Calculated properties

W2NCl9 (P21/c), interstitial Ca by r2SCAN+rVV10, against HSE06's band edges → deepest defect level measured from the nearest band edge 1.20 eV
LaCuTeS (P21/c) by DFT-r2SCAN → mass density 6.31 g/cm^3, E$_{compound}$ − E$_{competing}$ phases -10 meV/atom, atomization energy per atom 4.76 eV per atom